When AgCrO4 (C2/c, monoclinic) is calculated with HSE06, the band gap by HSE06 is 1.45 eV.

We ran HSE06 on LaMn2AsF4 (Pmmm, orthorhombic) and found that its band gap by HSE06 is 0.67 eV.

We ran HSE06 on Ag3ReO5 (R-3, rhombohedral) and found that its band gap by HSE06 is 0.46 eV.

We ran HSE06 on Fe2ReO6 (P42/mnm) and found that its band gap by HSE06 is 1.30 eV.

When CuTiCl6 (P-1, triclinic) is calculated with HSE06, the band gap by HSE06 is 2.10 eV.

When Ba2Cu3O4Cl2 (I4/mmm, tetragonal) is calculated with HSE06, the band gap by HSE06 is 2.06 eV.

We ran HSE06 on RhSCl (P3m1) and found that its band gap by HSE06 is 2.40 eV.

When Mg3Fe2O4(OH)4 (P-3m1, trigonal) is calculated with HSE06, the band gap by HSE06 is 1.37 eV.

We ran HSE06 on RbAgFeF6 (P4/nmm) and found that its band gap by HSE06 is 2.36 eV.

When GeVO4 (I41md, tetragonal) is calculated with HSE06, the band gap by HSE06 is 2.84 eV.

We ran HSE06 on Mn2CrTaO6 (R3) and found that its band gap by HSE06 is 3.85 eV.

When CuMn2Se3 (Cmc21, orthorhombic) is calculated with HSE06, the band gap by HSE06 is 0.00 eV.

We ran HSE06 on BaLaCu4O8 (Immm, orthorhombic) and found that its band gap by HSE06 is 0.00 eV.

We ran HSE06 on Mn5Ge3N8 (P-4, tetragonal) and found that its band gap by HSE06 is 0.00 eV.

We ran HSE06 on RbCuMnF6 (P-1, triclinic) and found that its band gap by HSE06 is 3.27 eV.

When CaMn2P2 (P-3m1, trigonal) is calculated with HSE06, the band gap by HSE06 is 0.78 eV.

We ran HSE06 on Fe3TiO6 (P1) and found that its band gap by HSE06 is 1.41 eV.

When Tl2CuFeCl6 (Fm-3m, cubic) is calculated with HSE06, the band gap by HSE06 is 1.69 eV.

When monoclinic LiMnO2 (C2/m, monoclinic) is calculated with HSE06, the band gap by HSE06 is 3.48 eV.

When NiRhO3 (R-3, rhombohedral) is calculated with HSE06, the band gap by HSE06 is 0.00 eV.

When CrBO3 (R-3c, rhombohedral) is calculated with HSE06, the band gap by HSE06 is 4.24 eV.

When Ba3CoO4 (C2/c, monoclinic) is calculated with HSE06, the band gap by HSE06 is 3.40 eV.

We ran HSE06 on Cs2Ag2F5 (P4/mmm) and found that its band gap by HSE06 is 0.00 eV.

When Li3CrF6 (P-31c, trigonal) is calculated with HSE06, the band gap by HSE06 is 6.07 eV.

We ran HSE06 on MgCoWCl7 (P2/c, monoclinic) and found that its band gap by HSE06 is 2.44 eV.

When NaV2F6 (P42/mnm, tetragonal) is calculated with HSE06, the band gap by HSE06 is 1.04 eV.

When Cs2NiO3 (Cmcm, orthorhombic) is calculated with HSE06, the band gap by HSE06 is 1.77 eV.

We ran HSE06 on VO (P63/mmc, hexagonal) and found that its band gap by HSE06 is 3.35 eV.

We ran HSE06 on TiVF6 (R-3) and found that its band gap by HSE06 is 1.37 eV.

We ran HSE06 on CrTiO3 (R3c, rhombohedral) and found that its band gap by HSE06 is 1.62 eV.

We ran HSE06 on CsFeO2 (P212121) and found that its band gap by HSE06 is 4.75 eV.

We ran HSE06 on Ba2CoO3I (P4/nmm) and found that its band gap by HSE06 is 2.08 eV.